{"formula": "ilmenite-type ZnTiO₃", "sg": "R3̄", "case": "under uniaxial strain of +2.25% in the [0001] direction, other dimensions fixed", "xc": "r2SCAN+D3(BJ)-ATM", "energy relative to the unstrained cell [meV/atom]": 4.345, "uniaxial stress, positive in tension [GPa]": 5.959}
{"formula": "InAl₃As₂Sb₂", "sg": "R3m", "case": "under biaxial strain of -1.5% in the (0001) plane", "xc": "r2SCAN+SOC", "energy relative to the unstrained cell [meV/atom]": 5.186, "mean in-plane stress, positive in tension [GPa]": -2.057}